Compound	Space group	System	Method	Result
Li2N6Ti3V (131) surface	C2/m, #12	-	PBEsol	work function 3.83 eV
Co3Ir5NiPt	Pm, #6	-	r2SCAN	modulus of rigidity 147 GPa; Young's modulus (Y) 377 GPa
post-aragonite BaCO3 (101) surface	-	-	r2SCAN	specific surface energy 0.38 J m⁻²
AgInSSe3Zn2	P1, #1	light: sun, lifetime: 1, gap: HSE06, bands: semilocal	HSE06, with r2SCAN's spin-orbit correction	computed absorber band gap in the cell 1.52 eV